First-principles data

Task: estimate the transition-state theory on r2SCAN+rVV10 result for the etch step (*Si)GeHF2 → *SiF + GeHF(g) (GeHF leaving) on Si(111) with one H bonded to every outermost Si atom (1.15 nm² cell) (remark: this method missed its lab check on barriers).
Answer: log10[k(25 °C)/s⁻¹] for crossing the barrier -8.7, log10[k(250 °C)/s⁻¹] for crossing the barrier 0.6 and log10[k(600 °C)/s⁻¹] for crossing the barrier 5.6